DFT results

| Compound | Space group | Case | Functional | Size of cubic forces relative to harmonic forces in per cent for classical thermal motion | 4ph percentage of the scattering rate of heat-carrying modes | Percentage contribution of tunneling to thermal conductivity |
|---|---|---|---|---|---|---|
| SnGa$_2$MgN$_4$ | I$\bar{4}$2m | temperature: 600 K | r²SCAN | 20 | 6 | 1 |
| B19 IrMo | Pmma | temperature: 600 K | r²SCAN | 17 | 20 | 1 |
| Sn$_2$Co$_3$CuS$_8$ | Imm2 | temperature: 300 K | r²SCAN | 17 | 4 | 3 |
| beta-MnO$_2$ | - | temperature: 300 K | r2SCAN+U | 12 | 3 | 0.00 |
| Al$_2$Se$_3$ | Cc | temperature: 300 K | r2SCAN+rVV10 | 17 | 9 | 2 |
| AuRbBr$_4$ | P2$_1$/c | temperature: 300 K | r2SCAN+rVV10 | 22 | 17 | 34 |
| Hf2Se3S | Pmn21 | at 300 K | r2SCAN+rVV10 | 17 | 7 | 1 |
| SnMn$_2$MgO$_6$ | R3 | temperature: 600 K | r2SCAN+U | 21 | 8 | 12 |
| ordered Sr$_{3.5}$Ca$_{0.5}$PtO$_6$ | R32 | temperature: 300 K | r²SCAN | 16 | 4 | 9 |
| AgCuSe$_2$O$_8$ | P$\bar{1}$ | temperature: 300 K | r²SCAN | 17 | 18 | 12 |
| MgGaAlSe4 | I-4 | at 600 K | r2SCAN+rVV10 | 25 | 14 | 3 |
| CdInSbTe | R3m | at 300 K | r2SCAN+rVV10 | 21 | 26 | 1 |
| Y$_2$CF$_2$ | P$\bar{3}$m1 | temperature: 300 K | r²SCAN | 15 | 7 | 3 |
| NaCoF3 | Pnma | at 300 K | r2SCAN+U | 25 | 21 | 30 |
| SrSi$_7$N$_{10}$ | Pc | temperature: 600 K | r²SCAN | 16 | 12 | 40 |
| ZnCa$_2$P$_2$ | Cmc2$_1$ | temperature: 300 K | r²SCAN | 18 | 6 | 7 |
| PdMgF$_6$ | R$\bar{3}$ | temperature: 300 K | r²SCAN | 16 | 9 | 3 |
| ZnRb$_4$Sb$_2$ | R$\bar{3}$m | temperature: 300 K | r2SCAN+rVV10 | 28 | 14 | 10 |
| MnCr2S4 | C2/m | at 600 K | r²SCAN | 23 | 15 | 9 |
| Cd$_2$SrCs$_2$Te$_4$ | C2/m | temperature: 300 K | r2SCAN+rVV10 | 26 | 11 | 8 |
| SnCdCu$_2$Te$_3$S | Cm | temperature: 300 K | r2SCAN+rVV10 | 23 | 16 | 2 |
| YSc$_3$B$_4$O$_{12}$ | P$\bar{1}$ | temperature: 600 K | r²SCAN | 19 | 10 | 20 |
| orthorhombic ZnAs | - | temperature: 300 K | r²SCAN | 21 | 8 | 6 |
| ordered ZnSiAs$_{1.5}$P$_{0.5}$ | C2 | temperature: 300 K | r²SCAN | 17 | 7 | 0.00 |
| chalcopyrite MgSiN$_2$ | - | temperature: 300 K | r²SCAN | 12 | 2 | 1 |
| BaCrP$_2$O$_8$ | C2/m | temperature: 600 K | r2SCAN+U | 20 | 21 | 25 |
| ordered W$_{0.5}$Mo$_{0.5}$Se$_2$ | P$\bar{6}$m2 | temperature: 300 K | r2SCAN+rVV10 | 12 | 2 | 0.00 |
| AgZn2GaO4 | I-42m | at 300 K | r²SCAN | 21 | 23 | 6 |
| BaSiO$_3$ | C2/c | temperature: 600 K | r²SCAN | 20 | 11 | 24 |
| HfSc$_2$MnS$_6$ | R3 | temperature: 300 K | r²SCAN | 19 | 6 | 11 |
| honeycomb layered Co$_2$Na$_3$SbO$_6$ | - | temperature: 300 K | r2SCAN+U | 17 | 7 | 5 |
| ZnCa$_2$As$_2$ | Cmc2$_1$ | temperature: 600 K | r²SCAN | 26 | 11 | 20 |